According to PBEsol, a (1 1 1) slab of In (Im$\bar{3}$m) (10.7 Å slab) has a D(E) averaged from about 0.2 eV below to about 0.2 eV above E$_{F}$ of 0.521 states/eV per atom.
According to r2SCAN, a (0 1 0) slab of Ni$_{3}$In$_{2}$Sb$_{2}$ (Cm) (4.1 Å slab) has a D(E) averaged from about 0.2 eV below to about 0.2 eV above E$_{F}$ of 0.624 states/eV per atom.
At the LDA level, a (0 1 0) slab of ordered W$_{0.75}$Mo$_{0.25}$Si$_{2}$ (Cmmm) (7.9 Å slab) shows a D(E) averaged from about 0.2 eV below to about 0.2 eV above E$_{F}$ of 0.571 states/eV per atom.
According to PBEsol, the (110) surface of L10 MnGa (P4/mmm) (5.7 Å film) has a D(E) averaged from about 0.2 eV below to about 0.2 eV above E$_{F}$ of 0.874 states/eV per atom, a spin polarisation of the electronic states near the Fermi level of 3.92 % and a largest on-site spin moment of 3.005 μ_B.
At the r2SCAN level, TiW (Cmmm) shows a D(E) averaged from about 0.2 eV below to about 0.2 eV above E$_{F}$ of 1.312 states/eV per atom and an average Fermi velocity of 4.153 10⁵ m/s.
According to PBEsol, a (1 0 0) slab of TiPtSi$_{2}$ (Pmn2$_{1}$) (6.0 Å slab) has a D(E) averaged from about 0.2 eV below to about 0.2 eV above E$_{F}$ of 0.622 states/eV per atom.
According to PBE, CaGa (Cmcm) has a D(E) averaged from about 0.2 eV below to about 0.2 eV above E$_{F}$ of 0.464 states/eV per atom.
According to WC, a 2D slab of 1T-TaS$_{2}$ (4L) has a D(E) averaged from about 0.2 eV below to about 0.2 eV above E$_{F}$ of 0.485 states/eV per atom.
According to optB88-vdW, Ba$_{2}$SrPt$_{3}$Sb$_{3}$ (R32) has a D(E) averaged from about 0.2 eV below to about 0.2 eV above E$_{F}$ of 0.556 states/eV per atom.
At the revPBE level, a (1 0 0) slab of Co$_{2}$ZrSi$_{2}$ (I4/mmm) (5.6 Å slab) shows a D(E) averaged from about 0.2 eV below to about 0.2 eV above E$_{F}$ of 1.075 states/eV per atom.
According to PBEsol, NiCuAl$_{2}$ (P4/mmm) has a D(E) averaged from about 0.2 eV below to about 0.2 eV above E$_{F}$ of 0.224 states/eV per atom.
At the LDA level, a (1 1 0) slab of CsCl-type RuSi (Pm$\bar{3}$m) (16.5 Å slab) shows a D(E) averaged from about 0.2 eV below to about 0.2 eV above E$_{F}$ of 0.312 states/eV per atom.